Computed values

| Crystal | Symmetry | Case | Method | Remark | Result |
|---|---|---|---|---|---|
| AlCuTi2 | Pmmm | neutral Cu-on-Al antisite defect (Cu_Al), 32-atom cell, from the pure elements | WC | doubtful: it includes the strain energy of another functional's geometry | E_f 0.84 eV |
| MnPSe3 | R-3 | - | rev-vdW-DF2 | not the ground state | atomic volume 22.6 Å^3/atom |
| AgCuIn4 | I422 | - | MACE-MPA-0 (machine-learned potential) | - | lowest zone-centre optic mode frequency (negative when imaginary) 50.49 cm^-1 |
| HfN4Ti2Zr | I-4m2 | neutral native N interstitial (N_i), 32-atom cell, from the pure elements | PBEsol | - | E_f 2.80 eV |